With r²SCAN, we obtain for Ba6PdPt2Ag (R3) a volume per atom of 41.1 Å^3/atom.